First-principles data

Formula  Symmetry  Case  Method  Result
RbTaP2O8  C2/m  neutral tantalum self-interstitial (Ta_i), 36-atom cell  HSE  calculated maximum bandgap in the neighbourhood of the Fermi energy 2.277 eV; calculated gap between the highest occupied and lowest unoccupied levels 1.325 eV; total magnetization of the cell 1 μB; highest spin magnetic moment among all atomic sites 0.475 μB
TaNi6Cu5  P2/m  -  r²SCAN  formation energy from the elements -0.03 eV/atom
Ti4VIr3  I4/mmm  -  HSE  average DOS within approximately ±0.2 eV of the Fermi level 0.188 states/eV per atom
Zn3Tl2Se6  R3  -  PET-OMat-S+D3(BJ) (machine-learned potential)  isotropic shear modulus μ (Hill approximation) 19.27 GPa; VRH Young's modulus 49.81 GPa; elastic stiffness constant C11 73.01 GPa; elastic stiffness constant C12 33.04 GPa; elastic stiffness constant C13 17.57 GPa; elastic stiffness constant C33 78.05 GPa
Nb2CrRu  P4/mmm  (1 1 0) surface, 4.4 Å film  GGA-PBEsol  surface energy σ 2.69 J/m²
MgInAlO4  Cm  silicon at the aluminum position (SiAl) (4-fold site), 1 in 4  mBJ  total magnetization of the cell 1 μB; highest spin magnetic moment among all atomic sites 0.197 μB
Sr2AuAl  R3m  (11-20) surface, 6.7 Å film  r²SCAN  work function φ 2.96 eV
Pt3Cu2In  Cmmm  (0 1 0) surface, 6.0 Å film  r²SCAN  average distance from each atom to its closest neighbor 2.609 Å; slab thickness d between the centres of the outermost atoms 4.493 Å; shortest nearest-neighbor distance 2.535 Å